Relaxed structures from a DFT study of a Si vacancy near the interface of SiO2 on 4H-SiC(1-100)

They can include metastable forms and reference structures, such as a clean host or a free molecule. Learned potentials proposed many of the starting structures, and made any amorphous part.

A periodic cell (C80H4O69Si111), relaxed in r2SCAN:
264
Lattice="12.3112 0 0 0 10.0772 0 -0.1149 0.7693 25.09" pbc="T T T"
Si 4.553 5.284 0.145
C 4.634 7.2 0.131
Si 7.644 5.17 0.165
C 7.779 7.076 0.192
C 1.52 7.198 0.226
H 3.071 10.046 0.16
Si 10.775 5.156 0.33
Si 1.507 5.307 0.301
C 10.762 7.048 0.347
C 6.099 4.586 1.038
Si 6.188 7.781 1.041
Si 0.012 2.666 1.147
Si 6.123 2.704 1.127
Si 3.056 2.796 1.107
C 9.178 4.554 1.113
Si 3.09 7.777 1.109
C 6.195 9.666 1.149
Si 9.211 2.71 1.215
C 0.015 4.552 1.161
C 3.066 4.69 1.167
Si -0.006 7.775 1.158
Si 9.236 7.769 1.181
C 3.075 9.645 1.183
C 9.219 9.666 1.166
C 12.262 9.654 1.178
Si 1.53 0.21 2.024
Si 4.623 0.219 2.012
C 1.558 2.102 2.018
C 4.58 2.117 1.998
Si 7.692 0.203 2.078
Si 10.75 0.2 2.081
C 7.66 2.1 2.062
C 10.77 2.095 2.062
C 6.18 7.132 2.845
Si 0.003 5.217 2.932
Si 6.141 5.233 2.862
Si 9.208 5.227 2.9
Si 3.085 5.267 2.928
C 0.004 7.119 2.923
C 9.235 7.124 2.935
C 3.094 7.156 2.9
Si 1.549 2.723 3.802
Si 4.604 2.73 3.793
Si 7.679 2.724 3.824
Si 10.77 2.719 3.824
C 1.551 4.612 3.817
C 4.621 4.62 3.8
C 7.674 4.613 3.794
C 10.756 4.607 3.801
Si 10.776 7.749 3.817
Si 1.552 7.765 3.794
Si 4.641 7.772 3.775
Si 7.695 7.754 3.804
C 7.696 9.642 3.839
C 10.763 9.638 3.842
C 1.534 9.653 3.806
C 4.628 9.66 3.796
Si 0.001 0.202 4.701
Si 3.082 0.205 4.688
Si 6.154 0.21 4.705
Si 9.23 0.2 4.725
C 0.004 2.096 4.694
C 3.079 2.101 4.697
C 6.143 2.105 4.698
C 9.227 2.098 4.716
Si 1.554 5.241 5.585
Si 7.69 5.245 5.582
Si 10.769 5.24 5.58
Si 4.633 5.25 5.581
C 1.56 7.138 5.573
C 4.644 7.148 5.57
C 7.705 7.138 5.59
C 10.779 7.134 5.594
C 0.006 4.606 6.449
Si 0.021 7.761 6.45
Si 0.002 2.717 6.466
Si 3.083 2.728 6.472
Si 6.157 2.738 6.473
Si 9.235 2.726 6.493
C 3.094 4.619 6.485
C 6.159 4.625 6.482
C 9.234 4.616 6.476
Si 3.099 7.766 6.463
Si 6.177 7.773 6.483
Si 9.242 7.765 6.482
C 0.003 9.646 6.479
C 3.083 9.655 6.472
C 6.162 9.663 6.481
C 9.233 9.652 6.502
Si 7.693 0.229 7.377
C 1.533 2.096 7.351
C 4.625 2.113 7.351
C 7.692 2.126 7.382
C 10.785 2.091 7.381
Si 1.54 10.281 7.359
Si 4.622 10.295 7.359
Si 10.778 10.272 7.378
Si 0.013 5.227 8.216
C 0.032 7.127 8.219
Si 3.105 5.245 8.274
Si 9.236 5.239 8.264
Si 6.176 5.259 8.27
C 3.107 7.143 8.252
C 9.261 7.139 8.285
C 6.199 7.154 8.27
Si 1.524 2.71 9.122
Si 4.635 2.748 9.117
C 1.533 4.602 9.118
C 10.803 4.617 9.115
Si 10.82 7.744 9.068
Si 1.56 7.761 9.12
Si 4.658 7.777 9.13
C 1.531 9.645 9.143
C 4.628 9.663 9.131
C 7.684 9.679 9.143
Si 10.777 2.706 9.168
Si 7.705 2.759 9.176
C 4.648 4.635 9.189
C 7.7 4.674 9.174
Si 7.732 7.811 9.182
C 10.781 9.608 9.174
C 3.083 2.082 9.937
C 6.147 2.144 10.034
C 9.24 2.059 10.037
Si 3.082 10.264 10.009
Si 6.148 10.341 10.03
C 0.015 2.087 10.088
Si 9.218 10.244 10.051
Si -0.005 10.271 10.057
O 11.018 7.042 10.682
Si 10.752 5.139 10.914
Si 1.513 5.226 10.885
C 1.535 7.128 10.908
C 4.675 7.166 10.903
Si 4.694 5.268 11.012
Si 7.782 5.309 11.011
C 7.8 7.332 11.045
Si 3.047 2.734 11.646
C 3.045 4.628 11.748
C 9.285 4.623 11.718
Si -0.024 7.735 11.713
Si 6.107 2.777 11.821
Si 9.261 2.795 11.793
C -0.034 4.612 11.843
Si 3.119 7.739 11.763
C 9.122 9.483 11.831
C 3.068 9.604 11.789
C 12.239 9.571 11.835
C 6.116 9.789 11.806
Si -0.021 2.705 11.911
C 6.258 4.653 11.932
Si 6.094 7.914 11.862
C 8.519 8.145 12.059
C 1.604 2.032 12.657
C 10.725 1.998 12.69
C 4.51 2.178 12.665
C 7.687 2.239 12.708
Si 1.54 10.194 12.678
Si 4.563 10.361 12.69
Si 10.694 10.181 12.795
Si 7.617 10.369 12.824
O 11.895 7.043 13.122
O 3.24 6.977 13.213
Si 2.876 5.402 13.441
O 6.123 7.55 13.445
Si 12.219 5.477 13.516
H 10.653 2.365 13.726
Si 7.13 4.751 13.686
O 7.739 3.168 13.844
O 8.06 6.072 13.922
O 2.064 2.463 13.991
O 1.403 5.411 14.092
Si 7.66 7.741 14.112
H 4.583 9.88 14.086
Si 3.691 2.83 14.204
O 7.686 9.511 14.187
O 1.679 9.634 14.19
O 3.729 4.453 14.415
O 10.79 9.701 14.35
O 11.272 5.026 14.737
O 6.101 4.71 14.917
O 4.231 2.171 15.556
O 2.809 7.699 15.738
Si 1.746 8.933 15.65
O 7.697 7.724 15.793
O 0.224 8.436 15.937
Si 11.169 9.326 15.896
Si 11.287 4.633 16.313
O 10.982 3.043 16.408
Si 6.003 5.046 16.473
O 5.102 6.395 16.604
O 9.961 8.59 16.629
O 2.237 10.056 16.724
O 11.513 0.565 16.752
Si 3.968 7.491 16.876
Si 4.145 2.833 17.036
O 0.415 4.894 17.046
O 7.498 5.117 17.008
O 2.891 3.846 17.118
O 10.138 5.421 17.101
Si 8.443 8.274 17.126
O 4.571 9 17.161
O 5.401 3.787 17.311
Si 11.658 1.987 17.434
O 0.885 2.4 17.709
Si 1.458 3.915 17.824
Si 3.501 10.105 17.754
Si 8.748 5.469 17.926
O 7.748 9.579 17.877
O 4.06 1.528 17.992
O 3.162 7.066 18.224
O 8.538 7.063 18.258
O 10.98 2.099 18.89
O 8.788 4.321 19.093
O 3.06 9.54 19.211
O 1.693 4.356 19.36
Si 7.984 10.147 19.412
Si 3.26 7.964 19.571
O 9.556 9.735 19.567
O 7.852 1.734 19.724
O 4.756 7.742 20.136
Si 8.5 3.207 20.267
O 11.649 8.118 20.361
O 6.975 9.267 20.391
Si 11.232 2.13 20.494
O 2.039 7.52 20.504
Si 10.624 9.347 20.71
Si 1.137 4.32 20.877
O 0.149 3.045 21.001
Si 6.077 8.037 21.018
O 11.492 10.689 21.006
O 9.854 2.763 21.05
O 0.31 5.703 21.123
Si 0.557 7.307 21.1
O 6.895 6.642 21.211
O 7.755 4.152 21.41
O 2.395 4.129 21.927
O 9.624 8.985 21.922
Si 7.78 5.624 22.129
O 9.213 6.425 22.319
O 5.494 8.349 22.491
O 0.598 7.907 22.589
Si 9.346 7.891 23.042
O 2.949 8.967 23.093
Si 2.744 4.509 23.464
Si 1.421 8.802 23.63
Si 4.492 8.934 23.586
O 4.101 5.419 23.725
O 7.313 5.463 23.695
O 0.793 10.321 23.672
O 4.986 10.499 23.725
O 7.668 0.91 23.846
O 10.518 0.884 23.875
O 1.472 5.435 23.893
O 7.978 8.247 23.887
H 10.716 5.503 24.011
O 10.627 8.132 24.018
Si 6.192 1.124 24.541
Si 12.007 1.054 24.548
Si 9.092 1.217 24.585
O 2.873 3.27 24.551
O 5.98 2.734 24.739
O -0.07 2.674 24.756
O 9.101 2.839 24.804

A periodic cell (C80H4O69Si111, charge +1, net moment 1 μB), relaxed in r2SCAN:
264
Lattice="12.3112 0 0 0 10.0772 0 -0.1149 0.7693 25.09" pbc="T T T"
Si 4.551 5.285 0.142
C 4.633 7.202 0.127
Si 7.642 5.17 0.162
C 7.777 7.076 0.189
C 1.52 7.199 0.224
H 3.071 10.049 0.159
Si 10.774 5.158 0.327
Si 1.506 5.309 0.299
C 10.76 7.05 0.343
C 6.097 4.588 1.039
Si 6.186 7.783 1.036
Si 0.011 2.669 1.145
Si 6.121 2.706 1.126
Si 3.055 2.799 1.107
C 9.177 4.556 1.113
Si 3.089 7.779 1.103
C 6.193 9.668 1.147
Si 9.21 2.713 1.213
C 0.014 4.554 1.162
C 3.065 4.692 1.169
Si 9.235 7.772 1.175
Si 12.304 7.778 1.151
C 3.074 9.648 1.183
C 9.217 9.668 1.165
C 12.261 9.657 1.177
Si 1.528 0.213 2.019
Si 4.622 0.221 2.008
C 1.557 2.105 2.02
C 4.579 2.12 2.001
Si 7.69 0.206 2.073
Si 10.749 0.203 2.076
C 7.659 2.103 2.063
C 10.769 2.098 2.064
C 6.178 7.136 2.845
Si 0.001 5.22 2.928
Si 6.139 5.236 2.858
Si 9.206 5.231 2.896
Si 3.084 5.271 2.927
C 0.002 7.122 2.922
C 9.233 7.127 2.934
C 3.093 7.159 2.9
Si 1.548 2.726 3.799
Si 4.603 2.733 3.791
Si 7.678 2.728 3.821
Si 10.769 2.723 3.821
C 1.549 4.616 3.819
C 4.621 4.624 3.805
C 7.673 4.617 3.796
C 10.754 4.611 3.804
Si 1.551 7.769 3.789
Si 4.639 7.775 3.77
Si 7.693 7.758 3.797
Si 10.775 7.752 3.81
C 7.695 9.646 3.839
C 10.762 9.641 3.842
C 1.533 9.656 3.806
C 4.627 9.664 3.798
Si 0 0.206 4.696
Si 3.08 0.209 4.684
Si 6.153 0.214 4.7
Si 9.229 0.205 4.719
C 0.003 2.1 4.695
C 3.077 2.105 4.699
C 6.142 2.11 4.702
C 9.226 2.102 4.719
Si 1.553 5.246 5.581
Si 7.688 5.25 5.578
Si 10.767 5.245 5.575
Si 4.631 5.255 5.581
C 1.559 7.142 5.574
C 7.703 7.143 5.59
C 10.778 7.138 5.595
C 4.643 7.152 5.573
Si 0.021 7.766 6.443
Si 0.003 2.719 6.461
Si 3.081 2.732 6.469
Si 6.155 2.742 6.471
Si 9.233 2.73 6.489
C 0.002 4.609 6.453
C 3.093 4.623 6.489
C 6.161 4.629 6.491
C 9.232 4.621 6.482
Si 3.098 7.771 6.459
Si 6.176 7.779 6.477
Si 9.24 7.771 6.473
C 0.002 9.65 6.48
C 3.082 9.659 6.474
C 6.161 9.668 6.483
C 9.232 9.657 6.503
Si 7.691 0.235 7.372
C 1.532 2.101 7.355
C 4.623 2.117 7.354
C 7.691 2.133 7.387
C 10.784 2.094 7.383
Si 1.539 10.286 7.357
Si 4.62 10.3 7.356
Si 10.777 10.275 7.37
Si 0.02 5.233 8.209
C 0.032 7.131 8.222
Si 9.232 5.249 8.257
Si 3.103 5.251 8.271
Si 6.17 5.267 8.271
C 3.105 7.149 8.255
C 9.258 7.145 8.287
C 6.199 7.16 8.273
Si 1.526 2.714 9.121
Si 4.629 2.751 9.114
C 1.53 4.608 9.126
C 10.797 4.614 9.116
Si 1.561 7.769 9.119
Si 4.654 7.785 9.128
Si 10.819 7.754 9.052
C 1.53 9.65 9.146
C 4.626 9.668 9.134
C 7.682 9.688 9.145
Si 10.786 2.702 9.159
Si 7.696 2.759 9.173
C 4.646 4.639 9.194
C 7.707 4.679 9.193
Si 7.728 7.822 9.173
C 10.78 9.612 9.179
C 3.081 2.088 9.944
C 6.143 2.147 10.038
C 9.244 2.067 10.032
Si 9.218 10.239 10.05
Si 3.081 10.27 10.01
Si 6.143 10.343 10.031
C 0.013 2.092 10.094
Si -0.003 10.274 10.059
O 11.022 7.023 10.687
Si 1.521 5.237 10.889
Si 10.824 5.198 10.872
C 1.536 7.136 10.914
C 4.672 7.172 10.904
Si 4.675 5.274 11.01
Si 7.714 5.36 11.008
C 7.797 7.344 11.043
C 9.279 4.6 11.601
Si 3.042 2.739 11.651
Si -0.008 7.747 11.728
Si 9.248 2.722 11.79
Si 6.09 2.775 11.819
C 3.04 4.633 11.758
Si 3.119 7.75 11.767
C 9.12 9.486 11.834
C 3.065 9.614 11.792
C 12.237 9.577 11.841
C 6.111 9.794 11.812
Si -0.022 2.709 11.912
C -0.036 4.625 11.859
C 6.238 4.654 11.94
Si 6.081 7.923 11.867
C 8.525 8.149 12.061
C 1.599 2.042 12.667
C 10.72 2.001 12.701
C 4.503 2.183 12.672
C 7.675 2.238 12.703
Si 1.541 10.201 12.69
Si 4.556 10.366 12.699
Si 10.696 10.174 12.809
Si 7.604 10.364 12.836
O 11.886 7.046 13.127
O 3.253 6.987 13.215
O 6.148 7.528 13.441
Si 2.888 5.414 13.452
Si 12.237 5.489 13.539
H 10.651 2.365 13.738
Si 7.09 4.75 13.69
O 7.804 3.211 13.803
O 8.097 6.029 13.819
O 2.057 2.479 13.995
O 1.417 5.431 14.107
Si 7.693 7.729 14.088
H 4.584 9.882 14.093
Si 3.686 2.835 14.218
O 7.689 9.5 14.189
O 1.688 9.639 14.195
O 3.74 4.459 14.417
O 10.793 9.694 14.357
O 11.27 5.008 14.726
O 6.103 4.714 14.934
O 4.231 2.172 15.562
O 2.829 7.699 15.732
Si 1.761 8.929 15.657
O 7.761 7.666 15.754
O 0.238 8.421 15.923
Si 11.185 9.312 15.906
Si 11.289 4.612 16.313
O 10.992 3.021 16.393
Si 6.002 5.042 16.5
O 5.117 6.4 16.614
O 9.981 8.566 16.628
O 2.241 10.05 16.731
O 11.53 0.55 16.753
Si 3.975 7.492 16.887
O 0.416 4.884 17.034
O 7.503 5.094 17.01
Si 4.138 2.827 17.05
O 2.888 3.845 17.115
O 10.133 5.399 17.085
Si 8.463 8.246 17.116
O 4.576 9 17.17
O 5.396 3.781 17.321
Si 11.664 1.975 17.437
O 0.89 2.394 17.709
Si 1.457 3.911 17.829
Si 3.501 10.098 17.771
Si 8.754 5.445 17.93
O 7.757 9.551 17.851
O 4.055 1.524 18.002
O 8.544 7.041 18.248
O 3.156 7.062 18.221
O 10.978 2.092 18.886
O 8.797 4.298 19.092
O 3.057 9.528 19.221
O 1.685 4.356 19.361
Si 7.985 10.126 19.394
Si 3.253 7.948 19.578
O 9.556 9.713 19.55
O 7.854 1.714 19.708
O 4.751 7.721 20.134
Si 8.499 3.185 20.267
O 11.641 8.099 20.359
O 6.971 9.246 20.365
Si 11.23 2.114 20.492
O 2.031 7.5 20.503
Si 10.62 9.331 20.702
Si 1.131 4.311 20.881
O 0.148 3.031 20.996
Si 6.074 8.023 21.012
O 11.492 10.672 20.994
O 9.85 2.739 21.051
O 0.3 5.69 21.133
Si 0.548 7.294 21.104
O 6.892 6.629 21.209
O 7.757 4.14 21.406
O 2.391 4.121 21.929
O 9.615 8.98 21.914
Si 7.779 5.613 22.127
O 9.21 6.418 22.32
O 5.495 8.352 22.482
O 0.594 7.905 22.588
Si 9.341 7.887 23.037
O 2.948 8.965 23.087
Si 2.743 4.506 23.463
Si 1.42 8.803 23.623
Si 4.492 8.935 23.578
O 4.099 5.417 23.726
O 7.312 5.455 23.695
O 0.793 10.322 23.671
O 4.984 10.5 23.723
O 7.666 0.912 23.845
O 10.517 0.885 23.873
O 1.472 5.432 23.895
O 7.974 8.247 23.885
H 10.715 5.5 24.01
O 10.621 8.132 24.014
Si 6.19 1.127 24.537
Si 12.006 1.057 24.544
Si 9.091 1.22 24.58
O 2.873 3.269 24.555
O 5.977 2.736 24.74
O -0.071 2.676 24.756
O 9.101 2.841 24.805

A periodic cell (C80H4O69Si111, charge -1, net moment 1 μB), relaxed in r2SCAN:
264
Lattice="12.3112 0 0 0 10.0772 0 -0.1149 0.7693 25.09" pbc="T T T"
Si 4.552 5.279 0.147
C 4.635 7.196 0.131
Si 7.644 5.165 0.165
C 7.779 7.071 0.194
C 1.52 7.194 0.228
H 3.072 10.042 0.163
Si 10.774 5.151 0.333
Si 1.506 5.303 0.304
C 10.761 7.044 0.347
C 6.099 4.581 1.037
Si 6.189 7.776 1.047
Si 6.123 2.699 1.131
Si 3.055 2.792 1.109
C 9.177 4.548 1.112
Si 3.091 7.772 1.114
Si 0.011 2.661 1.15
Si 9.21 2.705 1.218
C 0.014 4.547 1.161
C 3.065 4.685 1.167
Si 9.236 7.763 1.185
Si 12.304 7.771 1.162
C 3.075 9.641 1.185
C 12.261 9.65 1.18
C 6.195 9.661 1.151
C 9.218 9.66 1.168
Si 1.529 0.205 2.029
Si 4.623 0.213 2.018
C 1.558 2.097 2.018
C 4.579 2.112 1.998
Si 7.692 0.198 2.085
Si 10.749 0.195 2.087
C 7.66 2.095 2.063
C 10.769 2.09 2.063
C 6.18 7.127 2.847
Si 0.001 5.212 2.936
Si 6.141 5.227 2.866
Si 9.207 5.222 2.904
Si 3.084 5.262 2.932
C 0.002 7.114 2.923
C 9.234 7.119 2.936
C 3.094 7.151 2.901
Si 1.548 2.718 3.805
Si 4.605 2.724 3.797
Si 7.679 2.718 3.829
Si 10.769 2.714 3.829
C 1.55 4.607 3.815
C 4.621 4.615 3.799
C 7.673 4.607 3.794
C 10.755 4.602 3.801
Si 7.695 7.747 3.812
Si 10.774 7.743 3.824
Si 1.55 7.76 3.799
Si 4.641 7.766 3.782
C 1.533 9.648 3.806
C 7.697 9.636 3.841
C 10.762 9.632 3.843
C 4.629 9.655 3.798
Si -0.001 0.197 4.709
Si 3.081 0.199 4.693
Si 6.155 0.203 4.714
Si 9.23 0.194 4.734
C 0.003 2.091 4.693
C 3.078 2.096 4.695
C 6.143 2.099 4.698
C 9.228 2.092 4.716
Si 1.552 5.236 5.588
Si 4.633 5.244 5.586
Si 7.689 5.239 5.588
Si 10.767 5.235 5.585
C 1.558 7.133 5.571
C 4.644 7.142 5.571
C 7.704 7.132 5.593
C 10.777 7.128 5.595
C 0.005 4.601 6.447
Si 0 2.712 6.472
Si 3.083 2.723 6.475
Si 6.159 2.731 6.479
Si 9.233 2.719 6.5
C 3.093 4.614 6.482
C 6.158 4.618 6.48
C 9.234 4.61 6.476
Si 0.018 7.756 6.456
Si 3.098 7.76 6.467
Si 6.178 7.766 6.497
Si 9.239 7.758 6.497
C 0 9.642 6.481
C 3.082 9.65 6.469
C 9.234 9.645 6.504
C 6.163 9.656 6.484
C 1.533 2.091 7.349
C 4.623 2.106 7.347
C 7.693 2.115 7.38
C 10.784 2.086 7.383
Si 1.539 10.276 7.364
Si 4.622 10.288 7.364
Si 7.697 10.295 7.393
Si 10.774 10.266 7.393
Si 0.01 5.225 8.22
C 0.028 7.125 8.217
C 3.102 7.139 8.246
Si 3.105 5.242 8.276
Si 9.232 5.235 8.271
Si 6.178 5.253 8.277
C 6.199 7.146 8.275
C 9.255 7.135 8.291
Si 1.523 2.707 9.125
Si 4.637 2.744 9.118
C 1.531 4.598 9.114
C 10.803 4.615 9.113
Si 10.813 7.743 9.076
Si 1.557 7.757 9.121
Si 4.654 7.769 9.138
C 1.531 9.641 9.14
C 4.626 9.657 9.125
Si 10.772 2.704 9.177
Si 7.708 2.754 9.181
C 4.644 4.63 9.183
C 7.7 4.658 9.166
Si 7.725 7.797 9.228
C 10.774 9.605 9.183
C 7.688 9.671 9.152
C 3.083 2.077 9.933
C 6.145 2.141 10.025
C 9.241 2.058 10.041
Si 3.086 10.258 10.01
Si 6.149 10.335 10.032
C 0.015 2.084 10.086
Si 9.208 10.241 10.099
Si -0.006 10.266 10.061
O 11.023 7.038 10.679
Si 10.747 5.142 10.916
Si 1.511 5.227 10.883
C 1.528 7.127 10.903
C 4.652 7.163 10.901
Si 4.692 5.273 11.011
Si 7.787 5.334 11.007
C 7.757 7.301 11.056
Si 3.05 2.73 11.643
C 3.041 4.622 11.742
C 9.285 4.623 11.711
Si -0.027 7.739 11.71
Si 6.113 2.781 11.816
Si 9.256 2.8 11.804
C -0.033 4.614 11.837
Si 3.117 7.733 11.758
Si 6.126 7.903 11.825
C 3.073 9.601 11.787
C 12.253 9.572 11.835
C 6.119 9.786 11.788
Si -0.021 2.708 11.911
C 6.248 4.655 11.917
C 9.118 9.542 11.874
C 8.55 8.112 12.155
C 1.606 2.029 12.651
C 10.734 2.009 12.691
C 4.512 2.172 12.659
C 7.68 2.251 12.708
Si 1.547 10.193 12.668
Si 4.582 10.349 12.68
Si 10.688 10.186 12.773
Si 7.643 10.378 12.792
O 11.912 7.047 13.125
O 3.216 6.972 13.213
Si 2.868 5.394 13.434
O 6.118 7.556 13.421
Si 12.218 5.477 13.506
H 10.67 2.372 13.727
Si 7.105 4.764 13.672
O 7.711 3.189 13.845
O 8.042 6.061 13.912
O 2.067 2.45 13.99
Si 7.69 7.774 14.027
O 1.397 5.39 14.095
H 4.585 9.878 14.08
Si 3.695 2.822 14.193
O 1.69 9.645 14.188
O 7.651 9.559 14.183
O 10.813 9.712 14.342
O 3.716 4.445 14.413
O 11.271 5.035 14.735
O 6.068 4.724 14.907
O 4.23 2.176 15.557
Si 1.761 8.944 15.641
O 2.83 7.715 15.737
O 7.746 7.738 15.739
O 0.243 8.443 15.939
Si 11.186 9.336 15.879
Si 11.295 4.644 16.306
O 10.993 3.054 16.409
Si 6.01 5.056 16.457
O 5.123 6.412 16.629
O 9.989 8.611 16.644
O 11.541 0.574 16.742
O 2.249 10.066 16.723
Si 3.985 7.507 16.874
Si 4.155 2.846 17.029
O 0.423 4.905 17.044
O 7.512 5.111 16.98
O 2.902 3.861 17.125
O 10.154 5.429 17.109
Si 8.455 8.284 17.079
O 4.585 9.015 17.174
O 5.409 3.801 17.31
Si 11.671 1.993 17.424
O 0.895 2.412 17.717
Si 1.466 3.928 17.82
Si 3.51 10.122 17.751
Si 8.749 5.483 17.903
O 7.758 9.586 17.857
O 4.067 1.545 17.996
O 3.164 7.083 18.219
O 8.531 7.076 18.227
O 10.986 2.096 18.881
O 8.779 4.338 19.083
O 3.065 9.558 19.212
O 1.696 4.37 19.36
Si 7.983 10.15 19.388
Si 3.259 7.979 19.563
O 9.553 9.743 19.569
O 7.851 1.741 19.708
O 4.75 7.749 20.141
Si 8.497 3.217 20.247
O 11.647 8.127 20.366
O 6.972 9.273 20.375
Si 11.229 2.136 20.483
O 2.036 7.535 20.496
Si 10.619 9.355 20.71
Si 1.137 4.327 20.872
O 9.851 2.776 21.033
O 0.146 3.053 20.994
Si 6.077 8.046 21.011
O 11.485 10.699 21.01
O 0.312 5.711 21.123
Si 0.557 7.316 21.098
O 6.895 6.65 21.209
O 7.752 4.157 21.401
O 2.391 4.13 21.928
O 9.622 8.988 21.924
Si 7.779 5.628 22.123
O 9.213 6.427 22.314
O 5.499 8.359 22.487
O 0.602 7.909 22.59
Si 9.346 7.891 23.042
O 2.951 8.966 23.095
Si 2.741 4.508 23.466
Si 1.423 8.8 23.634
Si 4.495 8.933 23.588
O 4.099 5.418 23.724
O 7.315 5.463 23.69
O 0.794 10.318 23.674
O 4.986 10.499 23.728
O 7.668 0.905 23.849
O 10.517 0.879 23.878
O 1.47 5.434 23.894
O 7.978 8.244 23.888
H 10.715 5.502 24.012
O 10.627 8.128 24.017
Si 6.193 1.12 24.547
Si 12.006 1.05 24.553
Si 9.092 1.211 24.59
O 2.872 3.268 24.55
O 5.981 2.73 24.74
O -0.071 2.669 24.756
O 9.101 2.833 24.805
